Calculated properties

PBE+D3 predicts that CsHgBr3 [Amm2, No. 38] (at 0.5 GPa) (remark: doubtful) has an enthalpy relative to the Pm-3m phase of -0.65 meV per atom. PBEsol predicts that a freestanding sheet of VSnSe3S (+1.6% biaxial strain in its plane) has a net magnetic moment μ of 0.12 Bohr magnetons per atom. PBEsol gives ordered CuIn0.75Al0.25O2 [C2/m, No. 12] a formation energy of -1.39 eV/atom. PBE predicts that HfSnGe2O8 [P2/m, No. 10] has a formation energy of -1.95 eV/atom. optB88-vdW predicts that CuAu-ordered GaSb0.5As0.5 (+0.8% biaxial strain in the (100) plane) has a cell volume per atom of 27.6 A^3/atom. LAK predicts that a sheet of Hf4TiSe10 (+2% biaxial strain in its plane) has a calculated E_g (direct) of 0.750 eV. PET-OMat-S (machine-learned potential) gives GaPSe4 [I-4, No. 82] (-2.4% biaxial strain in the (001) plane) a strain-induced change in total energy of 1.266 meV per atom and an average in-plane normal stress (+ tensile, − compressive) of -0.312 GPa. Tersoff (force field) gives SiC [P63mc, No. 186] (+1% biaxial strain in the (0001) plane) a strain-induced change in total energy of 3.753 meV per atom and an average in-plane normal stress (+ tensile, − compressive) of 5.703 GPa.